{"compound": "reaction Rh(EtCp)(chd)* → Rh(cyclo[C(CHCH3)CHCHCHCH])(chd)* + H* on Rh(211) precovered with 7.9 O per nm²", "system": "1.78 nm² cell, chd: 1,3-cyclohexadiene", "method": "rev-vdW-DF2", "remark": "this method missed its lab check on clean surfaces' barriers; the layer rearranges into a higher form than its reference, and a lower one may exist; an adsorbate's ring lies on the surface, and has nearly left its metal", "activation barrier from the adsorbed reactant [eV]": 0.73}
{"compound": "reaction Si2Cl6* → 2 SiCl3* on Ni/Si-terminated NiSi(111) precovered with 5.2 Cl per nm²", "system": "periodic surface cell of 1.16 square nanometres", "method": "optB88-vdW//rev-vdW-DF2", "remark": "the same calculation in rev-vdW-DF2 missed its lab check on clean surfaces' barriers; the search may have missed a lower arrangement of the layer; only an estimate, as no saddle converged", "activation barrier from the adsorbed reactant [eV]": 2.67, "energy of the transition state relative to the gas-phase reactant [eV]": 2.00}